Computed values

PBEsol gives a single Mn adatom at a densely packed step edge of Au(100) (remark: the same calculation in r2SCAN+rVV10 missed its lab check on metal adatoms) an adsorption energy at the step foot, relative to the free atom (negative = bound) of -3.948 eV.
PBEsol ΔSCF on r2SCAN+rVV10 geometries gives a surface O atom (bonded to 3 Zn, and to Ga of the adsorbate; 1.6 Å below the adsorbate-free surface's top heavy atom) beside reacted GaMe3 (split into C2H6Ga (on F and O) and CH3 (on Zn)) on wurtzite ZnO(10-10) face after fluorination to 11.9 F atoms per nm² (adsorbed at a surface density of 0.75 × 10¹⁴ per cm²) (remark: its lab check passed, but had no case like this; the surface is metastable, as it has a lower form; other products may be lower) an E<sub>B</sub>(O 1s) (adsorbate-free surface E<sub>vac</sub> = 0, calibrated to one experimental line) of 537.49 eV and an O 1s binding energy shift relative to the substrate peak of 0.30 eV.